Simulation summary

Within rev-vdW-DF2, the band of the antisymmetric C-H stretch of CH2 bonded to two C (mixed with the C-H stretch of CH bonded to two C and Ir; 3 modes per cell) at the reacting site after the step O-H* + Ir(EtCp)(cod) → O-Ir(cod)* + EtCpH (cod = 1,5-cyclooctadiene) on α-cristobalite SiO2(101) slab bearing 4.9 single silanols (≡Si-OH) per square nanometer of surface (supercell cross-section 1.6 nm²) (remark: the product may have lower forms) is found to have an average length of the stretching bonds of 1.103 angstrom.